Computed values

gas-phase reaction Al(iPr-amd)I2 → AlHI2 + CH3CH(CH3)NC(CH3)NC(CH3)CH3, iPr-amd: N,N'-diisopropylacetamidinate
functional: transition-state theory on ωB97M-V//PBE0-D3(BJ) with Lindemann falloff
remark: this method missed its lab check on main-group rates; the saddle lies below the separated products; a bond opens before this saddle, over an unknown barrier
upper bound on the rate constant as log10(k/s⁻¹), 300 °C, 100 Pa N2: -8.0

the gas-phase reaction CH3N(CH3)CCH → CH3NCCH + CH3
functional: a collision-limit estimate on PBE0-D3(BJ) with Lindemann falloff
remark: not checked against measurements
upper bound on the rate constant as log10(k/s⁻¹), 300 °C, 100 Pa N2: -5.3

gas-phase reaction Al(CH3CH(CH2)CH3)2(N(CH3)2) → Al(CH3CH(CH2)CH3)(CH3CHCH2)(N(CH3)2) + CH3
functional: a collision-limit estimate on ωB97M-V//PBE0-D3(BJ) with Lindemann falloff
remark: not checked against measurements
upper bound on the rate constant as log10(k/s⁻¹), 300 °C, 100 Pa N2: -11.4

gas-phase reaction SiCl4 → SiCl3 + Cl
functional: a collision-limit estimate on CCSD(T)//PBE0-D3(BJ) with Lindemann falloff
remark: not checked against measurements
upper bound on the rate constant as log10(k/s⁻¹), 300 °C, 100 Pa N2: -24.4

the gas-phase reaction SiHF3 → SiF3 + H
functional: a collision-limit estimate on ωB97M(2)//PBE0-D3(BJ) with Lindemann falloff
remark: not checked against measurements
upper bound on the rate constant as log10(k/s⁻¹), 300 °C, 100 Pa N2: -22.8

the gas-phase reaction Mo(acac)3 → Mo(acac)2 + acac, acac: acetylacetonate
functional: a collision-limit estimate on PBE0-D3(BJ) with Lindemann falloff
remark: not checked against measurements
upper bound on the rate constant as log10(k/s⁻¹), 300 °C, 100 Pa N2: -13.5

the gas-phase reaction POF3 → PF2O + F
functional: a collision-limit estimate on ωB97M(2)//PBE0-D3(BJ) with Lindemann falloff
remark: not checked against measurements
upper bound on the rate constant as log10(k/s⁻¹), 300 °C, 100 Pa N2: -36.7

gas-phase reaction RuO3 → RuO + O2
functional: transition-state theory on CCSD(T)//PBE0-D3(BJ) with Lindemann falloff
remark: the same calculation in ωB97M-V missed its lab check on main-group rates; the saddle lies below the separated products; a large T1 diagnostic; spin-orbit coupling is treated only roughly; the program warned about an electronic state; the products need a change of spin
upper bound on the rate constant as log10(k/s⁻¹), 300 °C, 100 Pa N2: -31.3